Task: estimate the ωB97M-V/SMD//B3LYP-D4 result for the second intermediate in the aqueous cleavage of the Si-H bond of Si(SiH3)F2-H (a cluster model of silicon) by OH⁻ with N(CH3)4⁺ (3 further explicit waters, etchant at 1 mol/L, its parts already together, associative path; at this point: with the bond broken and a new group on the center).
Answer: intrinsic atomic orbital charge on the central Si 1.64 e, intrinsic atomic orbital charge on the leaving H -0.63 e and Si-O Wiberg bond order (new bond) 0.86